Simulation summary

* FeNi (Pm-3m): WC (remark: doubtful: the cell and its end members may not have kept one structure) mixing energy relative to Fe and Ni in the Im-3m structure 30.49 meV/atom
* intermetallic FeNi3 (Fm-3m, no. 225): PET-OMat-S (machine-learned potential) (remark: doubtful: the cell and its end members may not have kept one structure) mixing energy relative to Fe and Ni in the Im-3m structure -32.56 meV/atom